Simulation summary

Compound & Space group & Theory & Result \\
\hline
orthorhombic Cs2SiICl3 & Pnma, #62 & r2SCAN+rVV10 & bulk modulus 12 GPa \\
hexagonal TlBi2 & P6/mmm, #191 & anisotropic Eliashberg theory in PBEsol, with spin-orbit coupling & superconducting temperature by anisotropic Eliashberg theory, with spin-orbit coupling 5.6 K \\